DFT results

* chromium diarsenide (CrAs2) (P-6m2): HSE energy of formation 0.29 eV/atom
* HgO2 (Pa-3), at 10 GPa: BEEF-vdW density of states within about 0.4 eV of the Fermi level 0.251 states/eV per atom
* In3GaP3As (Amm2), (001) plane strained biaxially by +2%: LDA energy relative to the unstrained cell 5.679 meV/atom, mean in-plane stress, positive in tension 1.865 GPa
* Hf3MnP4 (P3m1): r²SCAN energy of formation -1.12 eV/atom
* Li3Ti3Ir3Sn2Si (Imm2): RPA@r2SCAN energy of mixing from LiTiIrSn and LiTiIrSi in the F-43m structure 6.166 meV/atom
* TiTa2CN2 (P-3m1): HSE bulk modulus 333 GPa
* Pt2FePd5 (I4/mmm): mBEEF density of states within about 0.4 eV of the Fermi level 1.028 states/eV per atom, spin polarisation near the Fermi level -29.91 %, largest spin moment on one atom 3.551 μB
* Sc2Zr2Si3GeAs4 (Fmm2): r²SCAN (remark: doubtful: the cell and its end members may not have kept one structure) energy of mixing from ScZrGe2As2 and ScZrSi2As2 in the P4mm structure 2.967 meV/atom
* CsMgSb (P4/nmm): PET-OMat-S+D3(BJ) (machine-learned potential) volume 35.2 Å³/atom
* MgPd2Al (P4/mmm): r²SCAN volume 15.0 Å³/atom
* MgZn3Sn4As8 (P1): PET-OMat-S (machine-learned potential) energy of formation -0.21 eV/atom
* PdPtZn10 (C2/m): rev-vdW-DF2 (remark: doubtful: it includes the strain energy of another functional's geometry) energy of formation -0.21 eV/atom
* MgCo3Mn6O16 (P3m1): HSE (remark: not the ground state) largest spin moment on one atom 2.780 μB
* Zr3S2Se2Te2 (C2/m): rev-vdW-DF2 density of states within about 0.4 eV of the Fermi level 0.234 states/eV per atom
* CrFe4Pt (F-43m): PET-OMat-S (machine-learned potential) bulk modulus 146 GPa
* RbCdIrH6 (F-43m): GGA-PBEsol computed band gap 2.77 eV
* TaWNb8 (P-1): r²SCAN density of states within about 0.4 eV of the Fermi level 1.210 states/eV per atom, shear modulus (Hill average) 37.34 GPa, Young's modulus (Hill average) 105.1 GPa, highest zone-centre vibration of the computed cell 207.9 cm⁻¹, energy of mixing from WNb4 and TaNb4 in the C2/m structure -6.682 meV/atom, Poisson's ratio (Hill average) 0.407
* dicopper oxide (Cu2O) (Pn-3m), [110] axis strained uniaxially by +1.5%: r²SCAN density 6.205 g/cm³, mean distance to the nearest neighbour 1.839 Å, shortest distance from Cu to its first shell of neighbours 1.838 Å, longest distance from Cu to its first shell of neighbours 1.840 Å, mean transverse strain -0.716 %; vs measured: unstrained Cu2O (cubic, Pn-3m): density = 6 g/cm³
* NbSi5C6 (P3m1): HSE (remark: doubtful: it includes the strain energy of another functional's geometry) energy of formation -0.14 eV/atom
* Ti2V2N3 (C2/m): MACE-MPA-0 (machine-learned potential) (remark: without LO-TO splitting) top optical phonon 534 cm-1
* MnFe2Pt3 (P4/mmm): HSE (remark: not the ground state; doubtful: the result may have an error that comes from the set-up or the analysis) lowest optical phonon at the zone centre (negative if imaginary) -438.1 cm⁻¹
* SrCaZr2O6 (Imm2): mTASK mean electron mass 0.77 m_e
* MgCdPt2In2 (P-4m2), +2% biaxial strain in the (001) plane: GGA-PBEsol density of states within about 0.2 eV of the Fermi level 0.422 states/eV per atom, mean in-plane stress, positive in tension 2.339 GPa
* ScTiNO2 (I212121): HISS volume 10.6 Å³/atom